r²SCAN run on hexagonal dinickel silicide finished: electronic DOS at the Fermi energy = 0.56 per eV per atom
r²SCAN+U run on Fe1 Na2 O6 Te1 (R3) finished: zz component of the Fe electric-field-gradient tensor in its principal axis system = 1.89 ×10²¹ V/m², iron electric field gradient (EFG) asymmetry parameter = 0.69, zz component of the Te electric-field-gradient tensor in its principal axis system = 5.78 ×10²¹ V/m², tellurium electric field gradient (EFG) asymmetry parameter = 0.90
r²SCAN run on Ba1 Ni4 P2 (R-3m) finished: bulk elastic modulus = 121 GPa
r²SCAN run on FePd2Ag (P4/mmm) finished: resistivity–mean free path product along the worst axis = 13.3 ×10⁻¹⁶ Ω m², charge-current spin polarization Pj = 50 %